Computed values

A C dopant on an O site complexed with a Zn dopant on an Al site in α-aluminum oxide (R3̄c) (charge -1, spin 1, about C1 symmetry, nucleus: O with 3 Al at 1.81 to 1.97 Å and 1 Zn at 2.16 Å, 2.64 Å from the atom with the most spin) was studied in DD-PBE0 on HSE06 geometries, where its isotropic hyperfine interaction with the oxygen-17 nucleus equals -21.2 MHz, its anisotropic part b of the ¹⁷O hyperfine interaction (A∥ = a_iso + 2b) equals -5.79 MHz, its ¹⁷O quadrupole coupling constant equals 2.23 MHz and its net spin within the atom's Voronoi cell equals 0.070 electrons. Within r²SCAN, an interstitial Be atom in wurtzite gallium nitride (charge +2, C3v symmetry, local vibrational mode: the 3rd highest of 3, 2-fold degenerate, in a phonon gap) is found to have a fraction of the mode's kinetic energy on an N atom 1.68 Å from the defect's Be (largest fraction among 3 such atoms) of 0.22, a fraction of the mode's kinetic energy on an N atom 1.68 Å from the defect's Be (2nd largest fraction among 3 such atoms) of 0.22, a proportion of the vibrational mode's kinetic energy carried by an N neighbour 1.68 Å away from the Be of the defect (3rd greatest share of 3 such neighbours) of 0.22, a kinetic energy distribution (KED) fraction for the Be atom in the defect of 0.15, a higher of the kinetic energy distribution (KED) fractions for the 2 gallium atoms 2.26 Å from the defect's beryllium of 0.03 and a squared amplitude of the normalised mass-weighted eigenvector on a Ga atom 2.26 Å from the defect Be, smaller of 2 such values of 0.03. Within PW6B95-D3(BJ)//ωB97X-D3(BJ), the reactant complex of the gas-phase silylation MoO2(acac)2 + SiH2Cl2 → MoO2(SiHCl2)(acac) + Hacac (singlet; Hacac: acetylacetone (enol), acac: acetylacetonate) (remark: not checked against measurements) is found to have a relative enthalpy at 298 K (vs. separated reactants) of -29.0 kJ mol⁻¹. a vertically stacked bilayer of SnSSe over SnSe₂ (SnSSe ordered Se-Sn-S from below) in AbC BcA stacking (anion positions in capital letters, lowest plane first, strained to remove the lattice mismatch) was studied in rev-vdW-DF2 (remark: not checked against measurements; sensitive to the choice of valence shells), where its relative energy with respect to AbC AbC stacking equals 29.09 meV per unit cell and its distance from the top atomic plane of the lower layer to the bottom atomic plane of the upper layer equals 3.131 Å.